First-principles data

Within r2SCAN+rVV10, C12H14CoF2N2O8 (space group C2/m, monoclinic) is found to have a hole mass (at 25° from the normal to the ab plane) of 5.2 m_e and a hole mass (along b) of 17 m_e. Within r2SCAN meta-GGA, Ca3PtZn8 (space group R-3m, rhombohedral) is found to have a mean Bader charge (Ca) of 1.35 e, a mean Bader charge (Pt) of -1.57 e and a mean Bader charge (Zn) of -0.31 e. Within r2SCAN+rVV10, Ba5As2OSe (space group Cmc2_1, orthorhombic) is found to have a mean Bader charge (Ba) of 1.33 e, a mean Bader charge (As) of -1.89 e, a mean Bader charge (O) of -1.44 e and a mean Bader charge (Se) of -1.44 e. NaMgRhF6 (space group P-31c) was studied in r2SCAN shifted to the HSE06 gap, where its onset of direct absorption at 1 per μm equals 4.79 eV, its calculated onset above band gap equals 0.06 eV, its onset of direct absorption at 10 per μm equals 7.75 eV, its direct absorption at 589 nm equals 0.00 per μm and its efficiency of an ideal solar cell 0.5 μm thick by direct absorption equals 0.0 %. Tl3Y2AcSe6 (space group C2/m, monoclinic) was studied in r2SCAN+rVV10, where its energy above hull equals 22 meV/atom, its cohesive energy equals 4.59 eV/atom, its density equals 6.81 g/cm³ and its formation energy with spin-orbit coupling equals -1.568 eV/atom. SrSn2Sb (space group P4/mmm, tetragonal) was studied in r2SCAN+rVV10, where its electrons per atom (filled shells, Sb 5p) equals 3.6 and its band centre from the Fermi level (filled shells, Sb 5p) equals -2.60 eV. NiOF3 (space group P-1, triclinic) was studied in r2SCAN+U+rVV10, where its mean electron effective mass equals 9.30 m_e. Within r2SCAN meta-GGA, Hf2Co3Sn2 (space group R3m, rhombohedral) is found to have a volume of 17 Å³/atom. Within r2SCAN+U shifted to the HSE06 gap, Ni(NO3)2 (space group Pmn2_1, orthorhombic) is found to have a refractive index at 589 nm (along a) of 1.64, a refractive index at 589 nm (along b) of 1.68 and a refractive index at 589 nm (along c) of 1.73. Within r2SCAN+rVV10 shifted to the HSE06 gap, K2SeBr2Cl4 (space group I4/mmm, tetragonal) is found to have a refractive index at 589 nm (across c) of 2.27 and a refractive index at 589 nm (along c) of 2.60. K3FeS3 (space group P2_1/c, monoclinic) was studied in HSE06 hybrid DFT, where its calculated band gap equals 2.9 eV. Within r2SCAN+rVV10, CsYCdTe3 (space group Cmcm, orthorhombic) is found to have a mean electron effective mass of 0.60 m_e.